amorphous InGaZnO₄, O atom (bonded to 2 Ga and 1 Zn; 1.89 Å from the defect) at interstitial H (charge +1; as a hydroxyl; nearest metals Zn at 2.4 Å, Zn at 2.5 Å, Zn at 2.5 Å, In at 2.7 Å and Ga at 2.9 Å) by LAK on r2SCAN geometries (remark: such values missed their lab check; a learned potential made the glass) → ¹⁷O C_Q 3.34 MHz